r2SCAN+rVV10 predicts that orthorhombic Fr₂ZrS₃ (No. 63) has a first-neighbor distance r(Zr–S) of 2.36 angstrom and a first-neighbor distance r(Fr–S) of 3.56 angstrom.
r2SCAN+rVV10 predicts that trigonal CeGdSi₂I₂ (No. 156) has a closest Si–Si contact distance of 2.39 angstrom, a first-neighbor distance r(Gd–Si) of 3.01 angstrom, a first-neighbor distance r(Ce–Si) of 3.06 angstrom, a first-neighbor distance r(Gd–I) of 3.15 angstrom and a first-neighbor distance r(Ce–I) of 3.23 angstrom.